First-principles data

Compound; Symmetry; Method; Remark; Hole effective mass (harmonic mean over directions) [m0]
RbTlBi2O4; C2, No. 5; GGA-PBE; doubtful; 1.989
ScGe2SbTe5; P3m1, No. 156; rev-vdW-DF2; -; 0.128